Q: What does HSE06 give for a (1 0 0)-oriented surface of orthorhombic ordered Cd0.6Zn0.4S0.6Se0.4 [Imm2] (4.0-Å-thick slab)?
A: The mean distance to the nearest neighbour is 2.381 Å, the distance between the film's outermost nuclei is 3.200 Å and the shortest distance between two atoms is 2.249 Å.